Simulation summary

t-phase HfO₂ (P42/nmc) with 6.25% Ba (cation-site basis) and 3.12% compensating O vacancies (O-site basis), clamped to the polar phase's (111) plane at +2% biaxial strain, in its own lowest orientation, one quasi-random Hf30Ba2O62 cell; r2SCAN+rVV10 (remark: the tetragonal cell is distorted, and is tetragonal only on average); mean Bader net atomic charge on barium 1.55 e; mean Bader net atomic charge on hafnium 2.73 e; mean Bader net atomic charge on oxygen -1.37 e